With MACE-MPA-0 (machine-learned potential), we obtain for Ru (Im-3m) (at 4 GPa) a H − H_hcp of 637.2 meV per atom.
With MEAM (force field), we obtain for Y (Fm-3m) (at 6 GPa) a H − H_hcp of 49.55 meV per atom.
Calculations on Cu (at 9 GPa) with SevenNet-l3i5 (machine-learned potential) yield a H − H_hcp of 0.230 meV per atom.